DFT results

Crystal  Symmetry  Case  Method  Remark  Result
SbBN$_2$  Pmmn, orthorhombic  at 4.5 GPa  DFT-PBEsol  -  electronic density of states near the Fermi level (within about 0.2 eV) 0.287 states/eV per atom
simple cubic antimony  -  -  DFT-PBEsol  -  electronic density of states near the Fermi level (within about 0.2 eV) 0.470 states/eV per atom; avg. Fermi velocity v$_F$ 16.21 10⁵ m/s
TaPtTe$_4$  P2/m, monoclinic  -  r²SCAN+rVV10  -  electronic density of states near the Fermi level (within about 0.2 eV) 0.564 states/eV per atom
Hf$_2$TiCN$_2$  Imm2, orthorhombic  -  DFT-r2SCAN  -  electronic density of states near the Fermi level (within about 0.2 eV) 0.305 states/eV per atom
Ti4AlC2Sn  P-6m2  +2.25% shear strain between [11-20] and [0001]  DFT-PBE  -  electronic density of states near the Fermi level (within about 0.2 eV) 0.366 states/eV per atom; elastic strain energy 2.383 meV/atom; stress in shear 2.306 GPa
rock-salt bismuth monoselenide  -  at 3 GPa  DFT-PBEsol  -  electronic density of states near the Fermi level (within about 0.2 eV) 0.682 states/eV per atom; avg. Fermi velocity v$_F$ 10.42 10⁵ m/s
gamma-CuTi-type TiAg  -  -  WC  doubtful  electronic density of states near the Fermi level (within about 0.2 eV) 0.499 states/eV per atom; avg. Fermi velocity v$_F$ 3.594 10⁵ m/s
GaInNSb  R3m, rhombohedral  -  DFT-r2SCAN  -  electronic density of states near the Fermi level (within about 0.2 eV) 0.244 states/eV per atom